According to transition-state theory on optB88-vdW//r²SCAN+rVV10 (no better than guessing on published processes), the initial uptake of tricarbonyl(trimethylenemethane)ruthenium with no inhibitor on bare Ru(0001) versus hydroxylated rutile SnO2(110), with 4.7 terminal OH and 4.7 bridging OH per nm² (precursor at 10 Pa) (remark: r2SCAN+rVV10 missed its lab check on sticking probabilities; first steps on ideal surfaces, not a film's selectivity; the limits are for a further step that takes 1 s or no time; this approach missed its lab check on selectivity; uptake on Ru(0001) may be too high) has a lower bound on the orders of magnitude by which uptake is faster on Ru(0001) than on SnO2 at 150 °C of 11.0, a lower bound on the orders of magnitude by which uptake is faster on Ru(0001) than on SnO2 at 250 °C of 9.8, a lower bound on the orders of magnitude by which uptake is faster on Ru(0001) than on SnO2 at 350 °C of 9.0, a log10(uptake rate on Ru(0001) / uptake rate on SnO2) at 150 °C, upper limit of 13.9, a log10(uptake rate on Ru(0001) / uptake rate on SnO2) at 250 °C, upper limit of 13.1 and a log10(uptake rate on Ru(0001) / uptake rate on SnO2) at 350 °C, upper limit of 11.6.
According to transition-state theory on r²SCAN+rVV10, MoCl5 adsorbed on amorphous HfO2 slab terminated by 6.7 F per nm² (A = 1.19 nm², P = 10 Pa) (remark: not checked against measurements; one patch of a glass that a learned potential made; the slab has a lower form) has a log10 of the equilibrium fractional coverage by the intact molecule at 250 °C, ignoring reactions of 0.0.